DFT results

Calculations on the (001) surface of MnP-type MoAs (Pnma) (12.8 Å film) with PW91 yield a N(E) within ~0.2 eV of E_F of 0.760 states/eV per atom.

With PBE+D3(BJ), we obtain for a sheet of MoPI (P63mc) (4 layers) a N(E) within ~0.2 eV of E_F of 0.357 states/eV per atom.

With DFT (PBEsol), we obtain for the SnCuAg(001) surface (I4/mmm, no. 139) (19.2-Å-thick slab) a N(E) within ~0.2 eV of E_F of 0.331 states/eV per atom.

Calculations on the (010) surface of Ag2Cd (Immm) (8.3 Å film) with vdW-DF-cx yield a N(E) within ~0.2 eV of E_F of 0.359 states/eV per atom.